Calculated properties

[DFT (r2SCAN)] hexagonal As2In3P (No. 186), neutral F interstitial defect, 36-atom cell, from the pure elements: formation energy = -2.32 eV
[DFT-PBEsol] monoclinic Ag4In8Sr (No. 12), neutral antisite Ag on the In sublattice (10-fold site), 26-atom cell: average DOS within approximately ±0.4 eV of the Fermi level = 0.319 states/eV per atom
[hybrid DFT (HSE06)] monoclinic PtS2Se2Sn (No. 5), Ga dopant on a Sn site, 25% Ga: calculated maximum gap around the Fermi energy = 0.205 eV, calculated HOMO-LUMO energy gap ΔEHL = 0.000 eV
[B3LYP] orthorhombic Au2CsO2Rb (No. 71): K0 = 24 GPa
[DFT (r2SCAN)] orthorhombic B2MoSc (No. 38), neutral missing B atom (8-fold site), 28-atom cell: largest atomic shift in the host crystal = 0.162 Å
[hybrid DFT (HSE06)] tetragonal Mg2PtSn (No. 123), (110) surface plane, 4.4 Å film (remark: doubtful: it includes the strain energy of another functional's geometry): surface formation energy = 0.83 J m-2
[DFT (LDA)] monoclinic AsP3 (No. 8): calculated band gap = 0.00 eV
[DFT (r2SCAN)] monoclinic AlCu2Ni (No. 8): average DOS within approximately ±0.4 eV of the Fermi level = 0.480 states/eV per atom
[PET-OMat-S+D3(BJ) (machine-learned potential)] monoclinic Bi4S5Se (No. 12): K0 = 34 GPa
[rVV10] monoclinic SSe3SnV (No. 6), two-dimensional (2D) nanosheet, 2 layers (remark: doubtful): WF = 5.63 eV
[DFT (r2SCAN)] Co2Sb3 (R-3c), (11-20) surface, 9.6 Å film: WF = 4.66 eV
[DFT (r2SCAN)] Sr2SiO4 (Fddd): electron band mass = 0.43 m_e
[MS0] monoclinic PdTe4V (No. 8), two-dimensional (2D) nanosheet, 2 layers: average DOS within approximately ±0.2 eV of the Fermi level = 0.377 states/eV per atom, spin polarization near EF = -9.02 %, largest atomic spin magnetic moment = 1.453 μ_B
[DFT-PBEsol] tetragonal AsCa2H (No. 129), (100) surface plane, 6.5 Å film: ionization energy = 3.17 eV
[hybrid DFT (HSE06)] Ta2FeB2 (P4/mbm), Ga substituting for B, 1 in 12: energy of substitution = 2.82 eV
[vdW-DF] trigonal Cd3SeTe5Zn3 (No. 156), neutral antisite Cd on the Te sublattice (site 5 of 5), 36-atom cell, from the pure elements (remark: doubtful: it includes the strain energy of another functional's geometry): formation energy = 1.98 eV
[DFT (r2SCAN)] tetragonal Ag2KPSe4 (No. 121), (100) surface plane, 13.7 Å film: surface formation energy = 0.18 J m-2
[DFT (r2SCAN)] tetragonal FeTa5 (No. 123), (110) surface plane, 4.5 Å film (remark: doubtful): WF = 4.52 eV
[DFT (r2SCAN)] monoclinic AlAs4BGa2 (No. 8), (010) surface plane, 9.6 Å film: electron affinity = 4.32 eV
[DFT (LDA)] YZnGa3 (I4mm), (100) surface, 8.3 Å film: average DOS within approximately ±0.2 eV of the Fermi level = 0.334 states/eV per atom
[PET-OMAD-S (machine-learned potential)] monoclinic SbSiTe2Y4 (No. 10), neutral Si interstitial, 32-atom cell, from the pure elements: formation energy = 1.80 eV
[mBEEF] TaPt5 (C2/m) (remark: doubtful: it includes the strain energy of another functional's geometry): ΔHf = -0.55 eV/atom
[optB88-vdW] MgPd2Sb (Fm-3m): average DOS within approximately ±0.4 eV of the Fermi level = 0.319 states/eV per atom
[PET-OMat-S (machine-learned potential)] tetragonal NiPd5 (No. 123), (110) surface plane, 3.8 Å film: surface formation energy = 1.56 J m-2
[DFT-PBEsol] monoclinic CoCu8NiPt4 (No. 10): ΔHf = -0.03 eV/atom
[r2SCAN+rVV10] rhombohedral MoTa6 (No. 148): calculated band gap = 0.00 eV
[DFT-PBEsol] orthorhombic GaNV3 (No. 63), neutral missing Ga atom, 30-atom cell: average DOS within approximately ±0.4 eV of the Fermi level = 0.825 states/eV per atom
[DFT (r2SCAN)] MoS6SnW, neutral missing S atom (next to 1 Sn and 2 W) in a sheet, 27-atom cell: electron affinity = 4.97 eV
[DFT-PBEsol] tetragonal Ag15InSn4 (No. 123), neutral antisite In on the Ag sublattice (site 3 of 6), 40-atom cell, from the pure elements (remark: doubtful): formation energy = 0.20 eV
[DFT (r2SCAN)] SrCo3Ge2 (P6/mmm), Cu substituting for Co, 1 in 18: average DOS within approximately ±0.4 eV of the Fermi level = 0.670 states/eV per atom
[r2SCAN+rVV10] tetragonal MnPt2Ta (No. 123), neutral missing Mn atom, 32-atom cell: average DOS within approximately ±0.4 eV of the Fermi level = 0.453 states/eV per atom, spin polarization near EF = -42.12 %, total spin moment per cell = 12.87 μ_B, largest atomic spin magnetic moment = 3.079 μ_B
[BEEF-vdW] scheelite-type hafnium germanate, H dopant on an O site, 1 in 16: total spin moment per cell = 1 μ_B, largest atomic spin magnetic moment = 0.283 μ_B